Simulation summary

Si2GeO6 (C222); SevenNet-0+D3(BJ) (machine-learned potential) (remark: doubtful: the cell and its end members may not have kept one structure); excess enthalpy over a mechanical mixture of P6222 SiO2 and P6222 GeO2: 5.098 meV atom⁻¹